Simulation summary

Cs₄Cu₃AgO₄ (#42); PBEsol; bulk elastic modulus 26 GPa
Cr3Si-type Nb₃Si, Mn replacing Si, x_Mn = 25%; r²SCAN; unit-cell parameter a 5.091 Å; mean dopant-site bond length (CN = 12) 2.853 Å; volume change per atom -0.427 %
Fe3Pt2Ni7 (P4/mmm), Mn substituting for Ni (next to 4 Fe and 8 Ni), 1 in 28; PBEsol; ΔE_sub 0.45 eV
Mg₂Zn₃CdSe₄Te₂ (#8); PBEsol; orientationally averaged effective hole mass (harmonic average) 0.294 m_0; excess enthalpy over a mechanical mixture of Cmc21 MgZn₂Se₂Te and Cmc21 MgCd₂Se₂Te 9.586 meV/atom
TeSe(001) (#19), d_slab = 16.8 Å; AM05; CBM depth below vacuum 4.08 eV
Hf₅TiN₅(100) (#12), d_slab = 14.1 Å; r2SCAN+SOC; average DOS within approximately ±0.2 eV of the Fermi level 0.414 states/eV per atom
W₃MoSe₂Te₆ (#187); r2SCAN+rVV10; unit-cell parameter a 3.474 Å; c 27.93 Å
Mn₃ReAu₄Ga₈ (#42); r²SCAN; average DOS within approximately ±0.4 eV of the Fermi level 0.346 states/eV per atom; electron spin polarization in an energy window around E_F -5.44 %; highest spin magnetic moment among all atomic sites 3.460 μB
Co₂VSiGe (#63); r²SCAN; V/N 13.2 Å³ per atom
MgYAuAg(110) (#216), d_slab = 9.7 Å; HSE06; calculated bandgap energy 0.00 eV
Ti2TaIr (P4/mmm); PET-OMAD-S (machine-learned potential) (remark: without LO-TO splitting); ω_max(Γ) 277 cm^-1
scandium sesquiselenide(001) (#70), d_slab = 22.8 Å; HSE06; valence band maximum below the vacuum level 5.70 eV
CaY₃Pt₈ (#156), Ni replacing Pt (site 2 of 4), 1 out of 24; SevenNet-0 (machine-learned potential); ΔE_sub 0.82 eV
Ir2Cu3Al5 (C2/m), neutral Al-on-Ir antisite, 30-atom cell, from the pure elements; r2SCAN+D3(BJ); formation energy E_f 1.68 eV
Ti₆GaC(112̄0) (#148), d_slab = 11.6 Å; vdW-DF2; average DOS within approximately ±0.2 eV of the Fermi level 1.295 states/eV per atom
Ti2NiAs (P21/m), (010) surface, 5.4 Å film; SG4 (remark: doubtful: it includes the strain energy of another functional's geometry); surface energy 2.16 J m⁻²